Simulation summary

According to DFT-PBEsol, CaYNi2Ge2 (No. 164) has a net moment of 0.00 μB/atom. According to hybrid DFT (HSE06), tetraphosphorus trisulfide diiodide (No. 2) has a calculated least direct gap of 2.89 eV and a calculated band gap with spin-orbit coupling of 2.85 eV. At the r²SCAN+rVV10 level, silicon diselenide (No. 122) shows a density of 4.03 g/cm³, an energy above competing phases of -500 meV/atom and a cohesive energy of 3.91 eV/atom. As measured, SiSe2 (Ibam) has a density of 3.65 g/cm³. As measured, SiSe2 (phase not stated) has a cohesive energy of 3.61 eV per atom (heats of formation). At the DFT (r2SCAN) level, Sc3O4Br (No. 63) shows a bulk modulus of 138 GPa. According to DFT (r2SCAN), the (121) face of FePt4 (No. 87) (remark: on (121), S next to Fe, H to Pt, at a higher saddle than the lowest, with the bond at 1.84 Å) has a transition-state energy for splitting H2S in r2SCAN of -0.461 eV. At the DFT (r2SCAN) level, K2Sb4S7 (No. 15) shows a density of 3.59 g/cm³, an energy above competing phases of -5 meV/atom and a cohesive energy of 3.17 eV/atom. According to DFT (r2SCAN), BaRu2B2 (No. 139) has a net moment of 0.00 μB/atom. At the DFT (r2SCAN) level, LiNi2Sn (No. 225) shows a shear modulus of 31 GPa and a Young's modulus of 86 GPa. At the r²SCAN+D4 level, Ag4Ta7NbF48 (No. 1) shows a volume of 14.4 Å³/atom. According to DFT (r2SCAN), Hf3TaN (No. 221) has a calculated band gap of 0.00 eV. According to DFT (r2SCAN), the (310) surface of Ti4WC5 (I4/m) has a work function of 3.93 eV. At the HSEsol level, ZnBeTe2 (No. 115) shows a calculated least direct gap of 2.68 eV, a calculated band gap with spin-orbit coupling of 2.08 eV, a density of 5.51 g/cm³ and an energy above competing phases of 22 meV/atom.